compound & symmetry & functional & result \\
\hline
Sr$_3$Cu$_2$As$_4$ & C2/m, #12 & DFT (r2SCAN) & N_4d(E$_F$) of Sr in states/(eV·Sr atom) 0.016; N_3d(E$_F$) of Cu in states/(eV·Cu atom) 0.014; N_4s(E$_F$) of As in states/(eV·As atom) 0.004; N_4p(E$_F$) of As in states/(eV·As atom) 0.058 \\
Ba2Ni5Ga4 & Fmmm & DFT (r2SCAN) & N_5d(E$_F$) of Ba in states/(eV·Ba atom) 0.38; N_3d(E$_F$) of Ni in states/(eV·Ni atom) 0.58; N_4s(E$_F$) of Ga in states/(eV·Ga atom) 0.059; N_4p(E$_F$) of Ga in states/(eV·Ga atom) 0.44 \\
Sr5Ag2In & I4/mcm & DFT (r2SCAN) & N_4d(E$_F$) of Sr in states/(eV·Sr atom) 0.58; N_4d(E$_F$) of Ag in states/(eV·Ag atom) 0.022; N_5s(E$_F$) of In in states/(eV·In atom) 0.018; N_5p(E$_F$) of In in states/(eV·In atom) 0.92 \\
Sc$_2$FeAl & P4/mmm, #123 & DFT (r2SCAN) & N_3d(E$_F$) of Sc in states/(eV·Sc atom) 0.54; N_3d(E$_F$) of Fe in states/(eV·Fe atom) 1.42; N_3p(E$_F$) of Al in states/(eV·Al atom) 0.26 \\